Simulation summary

interstitial O at the 180° DW on (100) in polar o-HfO<sub>2</sub> (Pca21), reversed tetragonal distortion with in-register polar layers, q = -2, site (0, 0, 0.5) of the nonpolar parent cell, 51 Å² of wall per defect by r2SCAN+rVV10 (remark: not checked against measurements; the interstitial leaves its cage as the wall passes; the defect changes its form as the wall passes; a layer can be half reversed, so the wall's places are only nominal; the extra O can hold its layer partly reversed; the wall slides freely from some places; uncorrected for its images' field, which can attract the wall) -> E<sub>b</sub> to the domain wall (positive if attractive) 0.372 eV
amorphous In-Ga-Zn-O (In:Ga:Zn = 2:1:3), O atom (bonded to 2 In and 2 Ga; 3.66 Å from the defect) at interstitial H (charge -1; as a hydroxyl; nearest metals Zn at 2.4 Å, Ga at 2.5 Å, Ga at 2.5 Å, Ga at 2.6 Å and Zn at 3.3 Å) by r2SCAN (remark: such values missed their lab check; a learned potential made the glass; metals trap two of the electrons, and in HSE06 such forms are almost never as stable as charge +1; includes a lasting rearrangement of the glass) -> C_Q(¹⁷O) 3.97 MHz, EFG tensor asymmetry 0.10
pristine am-InGaZnO<sub>4</sub> surface, C atom (bonded to 3 H and C; one of 3 alike) of intact adsorbed dicobalt hexacarbonyl tert-butylacetylene, surface concentration Γ = 0.86 nm⁻² by HSE06 ΔSCF on r2SCAN+rVV10 geometries (remark: not checked against measurements; one small patch, and a learned potential made the glass) -> core-level C 1s binding-energy shift (relative to C bonded to 3 H and C in gaseous CCTBA) -0.13 eV
CH<sub>3</sub>CHOH adsorbed on Rh(111) precovered with 2.5 Me-amd per nm², 1.57 nm² cell, Me-amd: N,N'-dimethylacetamidinate by rev-vdW-DF2 -> adsorbate net charge from Bader charge analysis -0.13 e, work function shift upon adsorption -0.04 eV, largest harmonic frequency of the adsorbed species 3303 1/cm